First-principles data

Crystal & Space group & System & Theory & Remark & Formation energy [eV atom⁻¹] & lab value \\
\hline
MgAs$_{2}$ & I4$_{1}$22 & - & r2SCAN+rVV10 & - & -0.41 & - \\
In2SiGeO7 & P21 & - & AM05 & doubtful: it includes the strain energy of another functional's geometry & -1.91 & - \\
Li6OTe2 & Fm-3m & - & HSE & - & -1.35 & - \\
CdLiCsO$_{2}$ & P3m1 & - & MS-PBEl & - & -1.15 & - \\
Na3BaCa2P2Sb & Amm2 & - & MACE-MPA-0 (machine-learned potential) & - & -0.75 & - \\
Sn$_{3}$C & P6$_{3}$mc & - & rev-vdW-DF2 & - & 0.59 & - \\
Re$_{2}$Fe$_{2}$TiSc & Imm2 & - & GGA-PBEsol & - & -0.23 & - \\
PdKRbH$_{2}$ & I4mm & - & r²SCAN & - & -0.30 & - \\
ZnCaSi & C2/m & - & HSE & - & -0.38 & - \\
ZrMoSe4 & Pmmn & - & rVV10 & - & -0.79 & - \\
ZnPd$_{6}$Y & P4/mmm & - & MACE-MPA-0 (machine-learned potential) & - & -0.57 & - \\
wurtzite CdO & - & started as Cmc21 & WC & - & -1.00 & CdO (cubic, Fm-3m): formation enthalpy = -60.86 kcal/mol (298 K) \\